* ordered PbSn₂Se₂.₅Te₀.₅ (P3m1), neutral Pb-on-Se antisite defect (Pb_Se) (site 2 of 5), vs. pure elements, 36 atoms/cell: HSE06 (remark: doubtful: it includes the strain energy of another functional's geometry) formation energy 2.56 eV
* La2YAlO6 (P21/c): rSCAN (remark: doubtful: it includes the strain energy of another functional's geometry) energy of mixing from LaYO3 and LaAlO3 in the Pnma structure 67.02 meV/atom
* PtNi₃(101̄0) surface (R3̄m), 5.3 Å thick layer: HISS (remark: doubtful: it includes the strain energy of another functional's geometry) surface energy 1.62 J/m²
* HfSeTe, neutral Hf-site vacancy (V_Hf) (next to 3 Se and 3 Te) in a sheet, vs. pure elements, 27 atoms/cell: r²SCAN formation energy 5.71 eV